- rhombohedral PbSnSeTe (R3m, rhombohedral), (112̄0)-oriented surface, film thickness 8.8 Å: CHGNet 0.3.0 (machine-learned potential) surface energy 0.12 J/m²
- hexagonal MgB₂, (112̄0)-oriented surface, film thickness 4.6 Å: DFT-r2SCAN (remark: doubtful: it includes the strain energy of another functional's geometry) surface energy 2.68 J/m²
- cubic PdSe₂ (Pa3̄, cubic), (010)-oriented surface, film thickness 12.5 Å: DFT-r2SCAN (remark: doubtful: it includes the strain energy of another functional's geometry) surface energy 0.30 J/m²
- orthorhombic CoNiSi₂ (Pmc2₁, orthorhombic), (010)-oriented surface, film thickness 17.3 Å: MACE-MPA-0 (machine-learned potential) surface energy 2.96 J/m²